DFT results

compound  space group  theory  remark  result
orthorhombic BaDy2CuO5  Pnma, no. 62  r²SCAN  4f levels left out; 4f moments left out  slope of Eg versus pressure 1.0 meV/GPa; calculated change in band gap per unit volumetric strain -0.13 eV; calculated derivative of the smallest direct gap with respect to ln V -0.06 eV; volume scaling exponent of the magnetic moment 0.05; bulk modulus B 135 GPa
Rb2NaLaCl6  P21/c  r2SCAN with spin–orbit coupling  -  bandgap (r2SCAN, SOC included) 5.34 eV